| compound | symmetry | system | theory | remark | result |
|---|---|---|---|---|---|
| Ag1 In1 Se2 | - | thin (11-20)-oriented layer, approximately 9 Å thick, indexed in the unit cell of the ordered structure | BEEF-vdW | - | electron affinity 4.97 eV |
| At1 Po1 Rh1 | C2/m | two-dimensional crystal, layer number N = 1 | rev-vdW-DF2 | doubtful: it includes the strain energy of another functional's geometry | formation energy -0.04 eV per atom |
| Au2 Ba6 Ir1 Pt1 | R3 | - | DFT (PBEsol) | - | density of states within about 0.4 eV of the Fermi level 0.635 states/eV per atom; shear modulus (Hill average) 9.70 GPa; Young's modulus (Hill average) 26.08 GPa; elastic constant C11 38.53 GPa; elastic constant C12 22.03 GPa; elastic constant C13 23.25 GPa |
| Al2 Ga3 N1 P4 | Cm | - | SevenNet-0 (machine-learned potential) | - | elastic Debye temperature 375.8 K |
| (11-20) Ni2 Ru5 surface | R-3m | film thickness 5.3 Å | HSE06 hybrid DFT | - | computed band gap 0.00 eV |
| (001) Ba5 Sb4 surface | Cmce | film thickness 18.0 Å | HSE06 hybrid DFT | - | surface energy 0.38 J/m² |
| I3 Y2 | C2/m | point defect La_Y (9-fold site), substituted fraction x = 1/12 | HSE06+D3(BJ) | - | computed widest gap near the Fermi level 0.992 eV; computed gap between filled and empty levels 0.992 eV |
| Hf3 S5 Te3 Zr1 | P3m1 | point defect Sb_Te (site 3 of 3), substituted fraction x = 1/12 | r2SCAN+D3(BJ) | - | lattice constant a 3.743 Å; lattice constant c 25.10 Å; mean distance from the doped site to its 3 nearest neighbours 2.959 Å; change in volume per atom -0.230 % |
| AmI2 | P21/c | (001) surface, 11.4 Å film | HSE06 hybrid DFT | - | computed band gap 2.33 eV |
| (001) In4 Mg4 Sn1 surface | I4/mmm | film thickness 8.8 Å | HSE06 hybrid DFT | - | work function 3.91 eV |
| Mn1 Sc1 Si1 | P4/nmm | - | DFT (PBEsol) | - | lowest optical phonon at the zone centre (negative if imaginary) 162.7 cm⁻¹ |
| Au1 Rh2 Zr2 | P4/mbm | point defect Nb_Zr, substituted fraction x = 1/12 | r2SCAN meta-GGA | - | lattice constant a 7.405 Å; lattice constant c 3.249 Å; mean distance from the doped site to its 6 nearest neighbours 2.646 Å; change in volume per atom -0.640 % |
| Ba2 Bi1 Cu3 O6 | P4/mmm | - | r2SCAN+rVV10 | - | formation energy -1.62 eV per atom |
| Al8 Y1 Zr3 | P3m1 | point defect Na_Zr (next to 12 Al, 3 Y and 1 Zr), substituted fraction x = 1/9 | OFR2 | - | density of states within about 0.4 eV of the Fermi level 0.369 states/eV per atom |
| Al2 Te5 | C2/m | two-dimensional crystal, 3L | rVV10 | - | ionization potential 4.95 eV |
| Ta3WSeTe7 | Cm | - | r2SCAN+rVV10 | doubtful: the cell's symmetry or starting geometry may have kept it from a lower structure | lattice constant a 6.278 Å; lattice constant b 3.623 Å |